DFT results

Q: What does r2SCAN+rVV10//rev-vdW-DF2 give for CH2C(O)CHCHCH adsorbed on Mo(110) (remark: the same calculation in rev-vdW-DF2 missed its lab check)?
A: The E_form (ref. CH4(g), H2O(g), H2(g)) is 3.03 eV.

Q: What does r2SCAN+rVV10//rev-vdW-DF2 give for RuCp adsorbed on Ru(0001) precovered with 3.9 O per nm² (surface cell area 1.02 nm²) (remark: the same calculation in rev-vdW-DF2 missed its lab check on clean surfaces)?
A: The formation energy E_f with respect to solid ruthenium and gaseous CH4 and H2 is 6.09 eV and the adsorption energy difference from the bare surface (positive if weaker) is 0.64 eV.